Compound; Symmetry; Functional; Theoretical energy band gap [eV]; measured
Rb2KInCl4; P2/m, no. 10; HSE06; 4.11; -
zinc indium sulfide (ZnIn2S4); P-42m, no. 111; HSE06; 2.52; ZnIn2S4 (phase not stated): band gap 2.3 eV
KHIBr; Pm; HSE06; 4.83; -
Li6O(AsO4)Br; F-43m, no. 216; HSE06; 5.64; -